Simulation summary

Formula & Space group & Method & Opposite-spin valence band edge below the VBM [eV] & Energy separation between the spin-up and spin-down conduction band minima [eV] \\
\hline
TlNpNbO$_6$ & P$\bar{3}$1c & r2SCAN+U & 0.09 & 0.29 \\
Tl2UCl6 & P21/c & r2SCAN+U & 1.13 & 0.88 \\
Sr2CrAmO6 & P21/c & r2SCAN+U & 1.31 & 1.78 \\
RbBe2CrF8 & R-3 & r2SCAN+U & 1.23 & 0.83 \\